Calculated properties

Crystal & Symmetry & Case & Functional & Remark & Result \\
\hline
Mn2YO4 & #15 & - & PBE & not the ground state & a 8.909 Å; b lattice parameter 8.712 Å; unit-cell edge length c 6.366 Å; conventional unit cell angle β 131.8 deg \\
ScGaAl$_{2}$O$_{6}$ & R3 & neutral Ga on the Sc site, 40-atom cell, from the pure elements & PBEsol & - & E$_{f}$ 4.02 eV \\
Al2TaNbO8 & P1 & F substituting for O (site 4 of 8), 1 in 24 & PBE & - & a 3.815 Å; b lattice parameter 6.426 Å; unit-cell edge length c 6.539 Å; mean distance between the dopant and its 2 nearest neighbours 2.018 Å; relative change in mean atomic volume 0.748 % \\
BeZnO$_{2}$ & I-42d & (110) slab, 6.1 Å film & PBE & - & mean nearest-neighbour (NN) spacing 1.675 Å; film thickness (nucleus to nucleus) 4.900 Å; separation of the closest pair of atoms 1.541 Å \\
ordered GeS$_{0.5}$Se$_{0.5}$ & P2$_{1}$/m & atomically thin sheet, 2 layers & rev-vdW-DF2 & - & electron affinity (EA) 3.75 eV \\
SnSiC2 & P63mc & (11-20) surface, 8.4 Å film & r²SCAN & doubtful: it includes the strain energy of another functional's geometry & surface energy per unit area 1.86 J m⁻² \\
Pb$_{2}$Si$_{3}$C$_{5}$ & C2 & neutral Pb self-interstitial, 30-atom cell & SCAN & - & theoretical largest energy gap near the Fermi level 0.356 eV; theoretical energy of the lowest unoccupied state relative to the highest occupied state 0.356 eV \\
Ge$_{5}$C$_{3}$ & P-43m & - & SCAN & - & mixing energy relative to C and Ge in the Fd-3m structure 608.5 meV per atom \\
GeSi$_{6}$ & P1 & Sb atom occupying a Ge lattice site (site 1 of 2), 1 in 4 & PBEsol & - & substitution energy E$_{sub}$ 0.85 eV \\
Ga2AlAsSb2 & Imm2 & (100) surface, 6.4 Å film & r²SCAN & - & ionization energy 4.91 eV \\
half-Heusler ZrPdSn & - & (110) slab, 6.7 Å film & vdW-DF-cx & doubtful: it includes the strain energy of another functional's geometry & surface energy per unit area 2.01 J m⁻² \\
PtCuSn$_{2}$ & Pnnm & (010) slab, 7.0 Å film & LDA & - & theoretical E$_{gap}$ 0.00 eV \\